Calculated properties

With DD-PBE0 on HSE06 geometries, we obtain for the Al_Si–In_Si center in diamond cubic Si (charge -1, spin 1/2, about C3v symmetry, nucleus: Si with 4 Si at 2.35 to 2.36 Å, 3.68 Å from the atom with the most spin, mean of 3 alike) a net spin on the atom (in its Voronoi cell) of 0.028 electrons. With HSE06, we obtain for the Mn_In defect in bixbyite In₂O₃ (space group Ia3̄) (charge +1, spin 3/2, on the In site with 6 O at a mean 2.18 Å, about S6 symmetry, nucleus: Mn with 6 O at 1.96 Å, part of the defect and with the most spin) a net spin on the atom (in its Voronoi cell) of 3.137 electrons, a net s spin on the atom (in its PAW sphere) of 0.020 electrons, a net p spin on the atom (in its PAW sphere) of 0.033 electrons and a net d spin on the atom (in its PAW sphere) of 3.084 electrons. With r²SCAN on HSE06 geometries, we obtain for the Cᵢ–Oᵢ center in 4H-SiC (4H polytype, charge +1, spin 1/2, about Cs symmetry, nucleus: C with 1 C at 1.44 Å and 3 Si at 1.85 to 1.92 Å, 1.44 Å from the atom with the most spin) a net spin on the atom (in its Voronoi cell) of 0.063 electrons. With PBEsol on HSE06 geometries, we obtain for the Ti_Si–V_N center in beta-Si₃N₄ (space group P6₃/m) (charge -3, spin 1, on the N site with 3 Si at a mean 1.74 Å, about Cs symmetry, nucleus: Si with 4 N at 1.71 to 1.75 Å, 5.14 Å from the atom with the most spin, mean of 2 alike) (remark: the ground state is unsure) a net spin on the atom (in its Voronoi cell) of 0.005 electrons. Calculations on the F_O–F_O center in monoclinic HfO₂ (charge -1, spin 1/2, on the O site with 3 Hf at a mean 2.08 Å and the O site with 3 Hf at a mean 2.08 Å, about C1 symmetry, nucleus: Hf with 5 O at 2.05 to 2.60 Å and 1 F at 2.23 Å, with the most spin) with DD-PBE0 on HSE06 geometries yield a net spin on the atom (in its Voronoi cell) of 0.340 electrons. With PBEsol on HSE06 geometries, we obtain for vanadium substituting for Si in quartz (SiO₂) (space group P3₂21) (charge 0, spin 1/2, about C2 symmetry, nucleus: V with 4 O at 1.76 to 1.77 Å, part of the defect and with the most spin) a net spin on the atom (in its Voronoi cell) of 0.884 electrons. With r²SCAN on HSE06 geometries, we obtain for the Ti_Si defect in sinoite (Si₂N₂O) (charge -1, spin 1/2, about C1 symmetry, nucleus: Si with 1 O at 1.63 Å and 3 N at 1.67 to 1.74 Å, 3.23 Å from the atom with the most spin) a net spin on the atom (in its Voronoi cell) of 0.008 electrons. With r²SCAN on HSE06 geometries, we obtain for the N_As–V_As center in cubic GaAs (charge 0, spin 1/2, about C1 symmetry, nucleus: Ga with 3 As at 2.49 to 2.60 Å and 1 Ga at 2.90 Å, 4.12 Å from the atom with the most spin) (remark: this charge is never the stable one) a net spin on the atom (in its Voronoi cell) of 0.043 electrons.